First-principles data

At the LC-ωPBE level, AlCCl4CuO (P-1, triclinic) shows a calculated band gap of 11.3 eV.
According to HSE06, Cl6Cs2InLi (P-3m1, trigonal) (+1.5% [1-100] uniaxial strain, lateral dimensions fixed) has a calculated band gap of 5.1 eV.
At the LDA level, WZr5 (C2/m, monoclinic) shows a calculated band gap of 0.0 eV.
According to PBEsol, AsCaGeRu2 (I4mm, tetragonal) (+1% biaxial strain parallel to (100)) has a calculated band gap of 0.0 eV.
According to HSE06, AuCa2N (R3m, rhombohedral) has a calculated band gap of 1.0 eV.
At the HSE06 level, F6K2LuNa (I4/m, tetragonal) shows a calculated band gap of 8.5 eV.
At the HSE06 level, silica (I4_1/amd, tetragonal) shows a calculated band gap of 8.4 eV. When SiO2 (phase not stated) is measured, the band gap is 9.0 eV (indirect).
According to BEEF-vdW, La3Sn (I4/mmm) has a calculated band gap of 0.0 eV.
According to r2SCAN+rVV10, ordered Hg0.2Zn0.8Te (P3m1, trigonal) has a calculated band gap of 0.8 eV.
According to PBEsol, gadolinium vanadate (I4_1/amd, tetragonal) has a calculated band gap of 2.9 eV.
According to r2SCAN+SOC, GaPt2SrZn (I-4m2, tetragonal) has a calculated band gap of 0.0 eV.
At the HSE06 level, Al4AsN2P (I-4, tetragonal) shows a calculated band gap of 2.0 eV.
According to HSE06, FeGeRhRu (F-43m, cubic) has a calculated band gap of 0.0 eV.
At the HSEsol level, C4Hf3V (Pm-3m, cubic) shows a calculated band gap of 0.0 eV.
At the HSE06 level, Ag2BaCl8 (I422, tetragonal) shows a calculated band gap of 1.7 eV.
According to HSE06, Pt2Al (I4/mmm) has a calculated band gap of 0.0 eV.
According to HSE12s, ZrCoNi4 (F-43m) (at 2.5 GPa) has a calculated band gap of 0.0 eV.
According to GW (G₀W₀@PBEsol), AgBO4Sn (I-4, tetragonal) has a calculated band gap of 2.4 eV.
According to TM, Be2BiGe2Sb3 (C2, monoclinic) (keeping the Be2Si2BiSb3 lattice) has a calculated band gap of 0.0 eV.
At the PBE0-1/3 level, SiGe (P-6m2) (+0.5% biaxial strain in the (0001) plane) shows a calculated band gap of 2.0 eV. When Si0.5Ge0.5 (alloy, amorphous) is measured, the optical gap is 1.43 eV (film, hydrogenated a-Si,Ge:H, about 50 at.% Ge, magnetron sputtered, Tauc plot).
According to LDA, HfPt2In (P4/mmm) has a calculated band gap of 0.0 eV.
At the r2SCAN+rVV10 level, NbBSe (R-3m) (+0.75% uniaxial strain along [1-100]) shows a calculated band gap of 0.0 eV.
At the LDA level, CdHg4Se2Te3 (Imm2, orthorhombic) (under biaxial strain of +1% in the (010) plane, other dimensions fixed) shows a calculated band gap of 0.0 eV.
At the BLYP level, AuGe4Ni4PdRh2 (I4mm, tetragonal) (-0.8% biaxial strain parallel to (001)) shows a calculated band gap of 0.0 eV.